At the LAK on r2SCAN geometries level, an O atom (neighbours Ga at 1.92 Å (which has 4 O), Zn at 2.03 Å (4 O), Zn at 2.07 Å (3 O), In at 2.12 Å (5 O); 2.48 Å from the defect) at an O vacancy (charge 0; the missing O was bonded to 2 In and 1 Zn; nearest metals Zn at 1.7 Å, In at 1.9 Å, In at 2.4 Å, Zn at 2.9 Å and Zn at 3.1 Å) in a-InGaZnO$_4$ model prepared by cooling at 270 K/ps (remark: such values missed their lab check; a learned potential made the glass) shows a quadrupole coupling C_Q of ¹⁷O of -2.52 MHz and a field-gradient asymmetry η of 0.59.